Calculated properties

r2SCAN molecular dynamics gives the recoil ejection of SiF from the surface of initially bare β-Si3N4(10-10), then modified (added HF: 0.8 per nm²) (kick along the outward normal to the group SiF as a whole, which has 3 Si-N bonds to the surface and whose Si lies 1.58 Å below the highest atom, 1.32 nm² cell at 0 K) (remark: not checked against measurements) an estimated asymptotic outward kinetic energy of SiF for an initial recoil energy of 15.37 eV of 0.64 eV and an estimated asymptotic outward kinetic energy of SiF for an initial recoil energy of 17.73 eV of 3.42 eV.